formula	space group	system	functional	remark	result
bare Si0.5Ge0.5(100), with buckled dimers (p(2×2))	-	C atom (bonded to F and 2 C; one of 2 alike) of intact adsorbed hexafluorobutadiene, coverage 0.82 per nm²	r2SCAN ΔSCF on r2SCAN+rVV10 geometries	its lab check passed, but had no case like this; one random arrangement of the alloy; less sure, as electrons probably drifted into a level that the hole pulls down	C 1s core-level binding energy (CLBE, from the surface's pre-adsorption vacuum level, aligned to one measured peak) 291.88 eV
β-Si3N4(0001) (NH2: 6.0 nm⁻², NH: 6.0 nm⁻²)	-	band of the antisymmetric Si-N stretch of NH bonded to two Si (the lower in wavenumber of 2 such; one mode per cell) at the reacting site after the step N-H* + Si(nPr)Cl3 → N-Si(nPr)Cl2* + HCl, in-plane cell area of 1.5 nm²	DFT (PBEsol)	not checked against measurements; the product may have lower forms; less sure, as it couples to atoms that were held; rough, from few k-points	infrared intensity per cell, sum of the two in-plane polarizations 430 km/mol
RuCl2(CO)3* → RuCl(CO)3* + Cl* on RuAl(100), Al-terminated, 5.6 CH3 nm⁻² precoverage	-	in-plane cell area 1.07 nm²	RPBE//rev-vdW-DF2	the layer rearranges into a higher form than its reference, and a lower one may exist; any barrier to entering the layer is left out	E_TS − E(gas-phase reactant) 0.32 eV
cubic indium oxide	-	Os dopant on an In site, charge +3, spin 1, on the In site with 6 O at a mean 2.19 Å, about C2 symmetry, nucleus: In with 6 O at 2.10 to 2.34 Å, 3.41 Å from the atom with the most spin, mean of 2 alike	HSE06 hybrid DFT	-	quadrupolar coupling constant C_Q of ¹¹⁵In 187 MHz; quadrupolar asymmetry parameter η_Q 0.63; net spin within the atom's Voronoi cell 0.009 electrons; local s-channel spin population (PAW-sphere projection) 0.004 electrons; atomic p spin population ρ_p (PAW sphere) 0.005 electrons; integrated d spin density inside the atomic PAW sphere 0.002 electrons
RhSi	Pnma	interstitial Sn	PBEsol on r2SCAN geometries	not checked against measurements; it pushes an atom of Si off its site	solution energy of Sn relative to bulk Sn 3.54 eV
Mg,W-codoped polar orthorhombic Hf0.5Zr0.5O2 (Pca2₁) with 6.25% Mg and 6.25% W on the cation sites	-	at zero stress, single quasirandom Hf14Zr14Mg2W2O64 supercell without domain walls, tensor axes: 1 long axis, 3 along P (P = 0 in fluorite)	DFT-LDA	not checked against measurements	stiffness matrix element C11 381 GPa; stiffness matrix element C22 385 GPa; stiffness matrix element C33 372 GPa; stiffness matrix element C23 129 GPa; stiffness matrix element C13 117 GPa; stiffness matrix element C12 153 GPa
aqueous oxidation of the Si-H bond of SiH2(CH3)-H (a cluster model of hydrogen-rich SiC or SiCO) by peracetic acid	-	3 more waters included explicitly, 1 mol dm⁻³ etchant, oxidation proceeds stepwise	LC-ωPBE-D3(BJ)/SMD//B3LYP-D4	this method missed its lab check	Gibbs free energy of the reactant complex relative to the separated reactants at 25 °C 21.0 kJ/mol; G(TS1) − G(separated reactants) for Si–O formation at 25 °C 125.8 kJ/mol; relative Gibbs energy of the intermediate adduct (25 °C, separated reactants taken as zero) 118.3 kJ/mol; second transition-state free energy at 25 °C for oxygen–hydrogen bond formation with hydrogen transfer and cleavage of the Si–H and O–O bonds, referenced to infinitely separated reactants 157.3 kJ/mol; free energy of the product complex with respect to the isolated reactants at 25 °C -409.9 kJ/mol
α-cristobalite SiO2(101) with 4.9 single silanols per nm²	-	reaction O-ZrI3* + H2O → O-ZrI2(OH)* + HI (co-reactant's ligand exchange; following O-H* + ZrI4 → O-ZrI3* + HI; the grafted Zr is bonded to one O and one OH of the surface), 1.63 nm² cell	transition-state theory on HSE06-D3(BJ)//r2SCAN+rVV10 with a ωB97M-V cluster correction	r2SCAN+rVV10 missed its lab check on barriers	base-10 log of the elementary-step rate constant, in s⁻¹, from the adsorbed initial state at 400 °C 3.9
Ba-substituted rocksalt SrO (4 Ba_Sr per 16-f.u. cell)	-	space group P1, single quasi-random configuration, relaxed stress-free cell, referred to pseudocubic axes a ≤ b ≤ c	r2SCAN+rVV10	not checked against measurements; includes local shifts around the defects	site-averaged Sr polar displacement δ_a 0.000 angstrom; mean polar off-centring of strontium along the b axis 0.001 angstrom; average polar shift of Sr in the c direction 0.000 angstrom; point-charge polarization with formal ionic charges 0.1 μC/cm²
amorphous oxide with a metal composition of In:Ga:Zn = 3:1:1	-	O atom (of a hydroxyl; neighbours In at 2.10 Å (which has 6 O), In at 2.11 Å (5 O), In at 2.25 Å (6 O); H at 0.991 Å; 0.99 Å from the defect) at interstitial H (charge +1; as a hydroxyl; nearest metals In at 2.3 Å, In at 2.6 Å, In at 2.7 Å, In at 2.9 Å and In at 3.3 Å)	HSE06 ΔSCF on r2SCAN geometries	a learned potential made the glass; includes a lasting rearrangement of the glass; without the cell's charged background, about 0.2 eV higher per unit of positive charge	ΔE_B(O 1s) with respect to the pristine-film O average 1.36 eV
sphalerite-type Al0.67Sc0.33N with Ca and Si occupying 8.33% and 8.33% of the cation sublattice, respectively	-	fully relaxed, single Al24Sc16Si4Ca4N48 SQS	DFT (PBEsol)	not checked against measurements	lattice constant a 4.580 angstrom
NbC	Fm-3m	Zn on Nb's site, rich limits set by the pure elements or spontaneous vacancies, ignoring other compounds	optB86b-vdW on r2SCAN geometries	not checked against measurements	Zn impurity formation energy in the Nb-rich limit, referenced to bulk Zn 2.83 eV; Zn impurity formation energy in the C-rich limit, referenced to bulk Zn 2.70 eV